Simulation summary

When Mn2FeNi [P4/mmm] is calculated with r2SCAN, the electronic DOS in a window of about ±0.4 eV centered on the Fermi energy is 0.486 states/eV per atom, the electron spin polarization in an energy window around EF is 71.49 % and the maximum atom-resolved spin moment is 3.529 Bohr magnetons.
When a tin-on-aluminum substitution (site 1 of 2) in TiNbAl2 [I-4m2, No. 119] (1 in 18) is calculated with LDA, the electronic DOS in a window of about ±0.4 eV centered on the Fermi energy is 0.685 states/eV per atom.
When Ba2AlTe4 [P21/m] is calculated with HISS (remark: doubtful), the electronic DOS in a window of about ±0.4 eV centered on the Fermi energy is 0.011 states/eV per atom.
We ran PBEsol on a neutral Zn vacancy in Ca3Ag7Zn2 [C2/m] (36-atom cell) and found that its electronic DOS in a window of about ±0.4 eV centered on the Fermi energy is 0.477 states/eV per atom.